Calculated properties

| Crystal | Symmetry | System | Functional | Remark | Result |
|---|---|---|---|---|---|
| Ti2NbRu3 | Cmmm | - | PBEsol | doubtful | electronic DOS in a window of about ±0.4 eV centered on the Fermi energy 0.613 states/eV per atom |
| C14 TaCr2 | - | neutral interstitial H atom (H_{i}), 36 atoms per supercell | PBEsol | - | electronic DOS in a window of about ±0.4 eV centered on the Fermi energy 0.951 states/eV per atom |
| RuCoPd2Si8 | R-3m | - | PBE | - | electronic DOS in a window of about ±0.4 eV centered on the Fermi energy 0.297 states/eV per atom |
| Cs2TiPCl | P-6m2 | - | PBEsol | - | electronic DOS in a window of about ±0.4 eV centered on the Fermi energy 0.557 states/eV per atom; spin polarization around the Fermi energy 68.52 %; largest on-site spin moment 1.072 Bohr magnetons |
| MnP-type palladium monogermanide | Pnma | - | r²SCAN | - | electronic DOS in a window of about ±0.4 eV centered on the Fermi energy 0.249 states/eV per atom |
| Ba3TaTi2O9 | P-3m1 | - | r²SCAN | - | electronic DOS in a window of about ±0.4 eV centered on the Fermi energy 0.214 states/eV per atom |
| FeCoSi4 | C2/m | - | PBEsol | - | electronic DOS in a window of about ±0.4 eV centered on the Fermi energy 0.575 states/eV per atom |
| LaYTe6 | - | neutral Te vacancy defect (Vac_{Te}) (next to 2 La and 4 Te) in a sheet, 32 atoms per supercell | PBEsol | - | electronic DOS in a window of about ±0.4 eV centered on the Fermi energy 0.249 states/eV per atom |
| B2 ruthenium monoaluminide | - | neutral Ru vacancy defect (Vac_{Ru}), 32 atoms per supercell | LDA | - | electronic DOS in a window of about ±0.4 eV centered on the Fermi energy 0.718 states/eV per atom |
| silver bismuthate (AgBiO3) | R-3 | - | PW91 | doubtful | electronic DOS in a window of about ±0.4 eV centered on the Fermi energy 0.375 states/eV per atom |
| CaIn2 | P63/mmc | Sc replacing Ca (Sc_{Ca}), sublattice concentration 1/12 | PBE | - | electronic DOS in a window of about ±0.4 eV centered on the Fermi energy 0.261 states/eV per atom |
| Ta5NbCN2 | P1 | - | r²SCAN | - | electronic DOS in a window of about ±0.4 eV centered on the Fermi energy 0.297 states/eV per atom; ΔE_mix vs. Cm Ta5NbN3 and Cm Ta5NbC3 -26.86 meV atom⁻¹ |
| TiWCP | P-6m2 | S replacing P (S_{P}) (next to 6 Ti), sublattice concentration 1/8 | PBE | - | electronic DOS in a window of about ±0.4 eV centered on the Fermi energy 0.397 states/eV per atom |
| Si4CGe3 | R3m | P replacing Si (P_{Si}) (next to 1 C), sublattice concentration 1/16 | AM05 | - | electronic DOS in a window of about ±0.4 eV centered on the Fermi energy 0.125 states/eV per atom |
| CuHf2Sb3 | P-4m2 | neutral Sb vacancy (8-fold site), 24-atom cell | PBE | - | electronic DOS in a window of about ±0.4 eV centered on the Fermi energy 0.582 states/eV per atom |
| Hf5ZrAl2N2 | Cm | - | PBEsol | - | electronic DOS in a window of about ±0.4 eV centered on the Fermi energy 0.505 states/eV per atom |
| Ge3Si3C2 | P3m1 | Sb substituting for Ge (next to 1 Ge and 3 Si), 1 in 12 | GFN1-xTB (tight binding) | - | electronic DOS in a window of about ±0.4 eV centered on the Fermi energy 0.260 states/eV per atom |
| rock-salt HfC | Fm-3m | N substituting for C, 1 in 16 | LDA | - | electronic DOS in a window of about ±0.4 eV centered on the Fermi energy 0.146 states/eV per atom |
| Co3Cu3Cd2N2 | P-4m2 | - | PBE | - | electronic DOS in a window of about ±0.4 eV centered on the Fermi energy 0.598 states/eV per atom; spin polarization around the Fermi energy -45.48 %; largest on-site spin moment 0.946 Bohr magnetons |
| Ga6As2PSb3 | P31m | - | r²SCAN | - | electronic DOS in a window of about ±0.4 eV centered on the Fermi energy 0.038 states/eV per atom |
| L12 HfIr3 | - | Mn replacing Hf (Mn_{Hf}), sublattice concentration 1/8 | r²SCAN | - | electronic DOS in a window of about ±0.4 eV centered on the Fermi energy 0.654 states/eV per atom |
| AuAg9In2 | P4/mmm | - | PBEsol | - | electronic DOS in a window of about ±0.4 eV centered on the Fermi energy 0.282 states/eV per atom |
| LiPt6Cd | P4/mmm | Ag replacing Cd (Ag_{Cd}), sublattice concentration 1/4 | PBEsol | - | electronic DOS in a window of about ±0.4 eV centered on the Fermi energy 0.704 states/eV per atom |
| Au2In3Sb | R3m | Zn replacing In (Zn_{In}) (site 1 of 3), sublattice concentration 1/12 | PBE | doubtful | electronic DOS in a window of about ±0.4 eV centered on the Fermi energy 0.321 states/eV per atom |
| D024 HfPt3 | - | Nb replacing Hf (Nb_{Hf}) (site 1 of 2), sublattice concentration 1/8 | r²SCAN | - | electronic DOS in a window of about ±0.4 eV centered on the Fermi energy 0.247 states/eV per atom |
| ordered W0.25Mo0.75C | P63/mmc | O replacing C (O_{C}) (next to 6 Mo), sublattice concentration 1/16 | PW91 | - | electronic DOS in a window of about ±0.4 eV centered on the Fermi energy 0.306 states/eV per atom |
| ordered Sn0.5Ge0.5 | F-43m | - | LDA | - | electronic DOS in a window of about ±0.4 eV centered on the Fermi energy 0.043 states/eV per atom; mixing energy relative to Ge and Sn in the Fd-3m structure 44.98 meV atom⁻¹ |
| Hf2SiAs3 | P-4m2 | Ge replacing As (Ge_{As}) (8-fold site), sublattice concentration 1/12 | r²SCAN | - | electronic DOS in a window of about ±0.4 eV centered on the Fermi energy 0.276 states/eV per atom |
| TaNbSeSTe2 | P3m1 | - | rev-vdW-DF2 | - | electronic DOS in a window of about ±0.4 eV centered on the Fermi energy 0.766 states/eV per atom |
| Pt3PdSi2 | Amm2 | neutral antisite Si on the Pd sublattice (Si_{Pd}) (site 1 of 2), 36 atoms per supercell | r²SCAN | - | electronic DOS in a window of about ±0.4 eV centered on the Fermi energy 0.198 states/eV per atom |
| HfTiSn2S8 | P1 | - | PBE+D3(BJ) | - | electronic DOS in a window of about ±0.4 eV centered on the Fermi energy 0.149 states/eV per atom |
| ZrTiVN3 | P-3m1 | S replacing N (S_{N}) (next to 6 Zr), 16.7% S doping | PBE | - | electronic DOS in a window of about ±0.4 eV centered on the Fermi energy 0.656 states/eV per atom |